Simulation summary

Formula & Symmetry & Case & Method & Remark & Isotropic ⁸⁹Y hyperfine coupling a [MHz] & Axial ⁸⁹Y hyperfine coupling b (A∥ = a + 2b) [MHz] \\
\hline
cubic Y2O3 & Ia-3 & defect pair of a substitutional Zr impurity at the Y site and an O interstitial, charge 0, spin 1/2, on the Y site with 6 O at a mean 2.28 Å, about C1 symmetry, nucleus: Y with 7 O at 2.23 to 2.52 Å, 2.52 Å from the atom with the most spin & r²SCAN on HSE06 geometries & this charge is never the stable one; the isotropic part lacks core polarization & 0.48 & -1.41 \\